Simulation summary

| crystal | system | theory | remark | isotropic hyperfine interaction with the indium-115 nucleus [MHz] | smallest-magnitude principal value of the ¹¹⁵In hyperfine tensor [MHz] | intermediate-magnitude principal value of the ¹¹⁵In hyperfine tensor [MHz] | largest-magnitude eigenvalue of the In-115 hyperfine matrix [MHz] |
|---|---|---|---|---|---|---|---|
| amorphous InGaZnO4 of low density (5.53 g/cm³) | In atom (neighbours O at 2.10, 2.13, 2.19, 2.22, 2.26 and 2.27 Å; nearest metal Zn at 3.06 Å; 4.82 Å from the defect) at an O vacancy (charge +1; the missing O was bonded to 3 In and 1 Ga; nearest metals Ga at 1.8 Å, In at 2.3 Å, In at 2.5 Å, In at 2.7 Å and Ga at 3.3 Å) | r²SCAN | not checked against measurements; a learned potential made the glass; this method's Ga and In couplings were 30 to 70% too small in two measured radicals; the isotropic part lacks core polarization; this form is never the stable one in HSE06 | 98.0 | 94.0 | 95.0 | 105 |